sapphire (Al2O3), Hf on the Al site paired with Hf on the Al site (Hf_{Al}–Hf_{Al}), charge -1, spin 1/2, about Ci symmetry, nucleus: Al with 6 O at 1.74 to 2.05 Å, 3.34 Å from the atom with the most spin, mean of 2 alike
functional: DD-PBE0 on HSE06 geometries
²⁷Al quadrupolar coupling constant: -10.2 MHz
N↑ − N↓ in the atom's Voronoi cell: 0.003 electrons

wurtzite AlN (P63mc), Y on Al's site next to a vacancy of Al, charge -2, spin 1/2, about Cs symmetry, nucleus: Al with 4 N at 1.86 to 1.92 Å, 1.86 Å from the atom with the most spin, mean of 2 alike
functional: r2SCAN on HSE06 geometries
²⁷Al quadrupolar coupling constant: 5.06 MHz
N↑ − N↓ in the atom's Voronoi cell: -0.001 electrons